First-principles data

[r²SCAN] TlIr(PO4)2 (space group C2/m): b-axis hole effective mass = 2.4 m_0, effective mass of holes along c* = 2.9 m_0, hole effective mass along the a axis = 6.8 m_0
[r2SCAN+U+rVV10] KCuNpCl6 (space group P-31c): unsigned on-site spin magnetic moment (Np, w/ SOC) = 2.73 Bohr magnetons, total spin magnetic moment with spin-orbit coupling = 2.87 μB per formula unit